DFT results

At the PBEsol level, the band of the Si-O stretch of O bonded to Hf and Si (mixed with the Hf-O stretch of O bonded to Hf and Si; one mode per cell) at the reacting site before the step O-Hf(OMe)3* + H2S → O-Hf(OMe)2(SH)* + MeOH (earlier: Hf(OMe)4 monomer binds at O-H and loses OMe as MeOH) on α-cristobalite SiO₂(101) with a single-silanol density of 4.9 nm⁻² (1.6 nm² cell) (remark: such values missed their lab check in r2SCAN+rVV10) shows a band position (harmonic approximation) of 1024 cm^-1.